First-principles data

## Rb2LiTeBr [P4/nmm]
r2SCAN results
D_calc: 3.48 g/cm³
cohesive energy: 2.87 eV per atom